DFT results

Formula; Space group; Case; Theory; Remark; Result
Y2Te3; Fddd; (001) surface, 19.3 Å film; WC; -; CBM depth below vacuum 4.16 eV
NiHf2Si2(100) slab; No. 127; 12.3 Å thin film; vdW-DF-cx; -; density of states within about 0.2 eV of the Fermi energy 0.450 states/eV per atom
ordered Ba0.5Ca0.5(100) slab; No. 129; 9.3 Å thin film; r²SCAN+SOC; doubtful: it includes the strain energy of another functional's geometry; γ_surf 0.41 J m⁻²
PdMnS2(11-20) slab; No. 166; 6.2 Å thin film; r²SCAN; -; "average nearest-neighbor distance 2.291 Å; geometric slab thickness excluding atomic radii 5.151 Å; shortest interatomic contact 2.256 Å"